Simulation summary

When single Al atom on free-standing monolayer 1H-MoSe<sub>2</sub> with a V_MoSe6 vacancy complex (one Mo and its six Se neighbours missing) is calculated with r2SCAN+rVV10 (remark: not checked against measurements; the empty opening is metastable; the atom falls into the opening, which then holds it; leaving the opening costs more), the barrier to pass through the sheet from where it lands is 0.00 eV. When single Co atom on suspended pristine single-layer h-BN, 6% biaxial tension applied is calculated with r2SCAN+rVV10 (remark: not checked against measurements; assumes that the spin changes freely), the barrier to pass through the sheet from where it lands is 2.05 eV. We ran r2SCAN+rVV10 on one Li atom on free-standing monolayer 1H-WS2 with one S vacancy in the upper face (remark: not checked against measurements; the path crosses beside the opening) and found that its barrier to pass through the sheet from where it lands (from above) is 5.38 eV and its barrier to pass through the sheet from where it lands (from below) is 5.19 eV. We ran rev-vdW-DF2 on r2SCAN+rVV10 geometries on one Re atom on freestanding single-layer h-BN with an isolated B monovacancy (remark: not checked against measurements; leaving the opening costs more) and found that its barrier to pass through the sheet from where it lands is 1.11 eV. We ran rev-vdW-DF2 on r2SCAN+rVV10 geometries on Zn adatom on free-standing single-layer hexagonal BN with a four-atom vacancy (one N plus its three nearest neighbours) whose 6 rim atoms are singly H-terminated (remark: not checked against measurements) and found that its barrier to pass through the sheet from where it lands is 1.67 eV. We ran rev-vdW-DF2 on r2SCAN+rVV10 geometries on K/GaS monolayer with one upper-face S monovacancy (one K atom, no substrate) (remark: not checked against measurements; may not be converged) and found that its barrier to pass through the sheet from where it lands (from above) is 3.21 eV and its barrier to pass through the sheet from where it lands (from below) is 3.33 eV. We ran RPBE on r2SCAN+rVV10 geometries on one scandium atom on free-standing graphene with a double vacancy whose 4 edge atoms are replaced by oxygen (remark: not checked against measurements; leaving the opening costs more) and found that its barrier to pass through the sheet from where it lands is 0.67 eV and its barrier to pass through the sheet from its deepest site is 1.07 eV. We ran HSE06+rVV10 on r2SCAN+rVV10 geometries on one Na adatom on free-standing graphene with an alternating N,O rim-substituted divacancy (4 substituted sites) (remark: not checked against measurements; leaving the opening costs more) and found that its barrier to pass through the sheet from where it lands is 1.04 eV. When one cobalt atom on an unsupported, defect-free monolayer of 1T-HfS<sub>2</sub> is calculated with RPBE on r2SCAN+rVV10 geometries (remark: not checked against measurements), the barrier to pass through the sheet from where it lands is 2.31 eV. When one Na atom on free-standing monolayer 1H-MoS2 with Re in place of one Mo is calculated with HSE06+rVV10 on r2SCAN+rVV10 geometries (remark: not checked against measurements), the barrier to pass through the sheet from where it lands is 7.06 eV. When single Ir atom on freestanding pristine monolayer NbS<sub>2</sub> in the 1H phase is calculated with rev-vdW-DF2 (remark: not checked against measurements; a trap on the path costs more to leave), the barrier to pass through the sheet from where it lands is 1.97 eV. When one Pd atom on suspended graphene containing a single C vacancy is calculated with r2SCAN+rVV10 (remark: not checked against measurements; leaving the opening costs more), the barrier to pass through the sheet from where it lands is 3.29 eV. When one Hf atom on a free-standing 1H-MoS<sub>2</sub> monolayer with a top-bottom S vacancy pair at the closest possible separation is calculated with RPBE on r2SCAN+rVV10 geometries (remark: not checked against measurements), the barrier to pass through the sheet from where it lands is 4.17 eV. We ran r2SCAN+rVV10 on single Pd atom on freestanding 1H-WSe<sub>2</sub> monolayer with one Se vacancy in the top Se layer (remark: not checked against measurements) and found that its barrier to pass through the sheet from where it lands (from above) is 5.26 eV and its barrier to pass through the sheet from where it lands (from below) is 2.80 eV. We ran RPBE on r2SCAN+rVV10 geometries on one Na atom on free-standing monolayer 1H-WS2 with one S vacancy in the upper face (remark: not checked against measurements) and found that its barrier to pass through the sheet from where it lands (from above) is 8.76 eV and its barrier to pass through the sheet from where it lands (from below) is 8.36 eV. When one Ta atom on free-standing monolayer 1H-WS2 with two S vacancies, one in each face and as close as they can be is calculated with rev-vdW-DF2 on r2SCAN+rVV10 geometries (remark: not checked against measurements), the barrier to pass through the sheet from where it lands is 4.24 eV.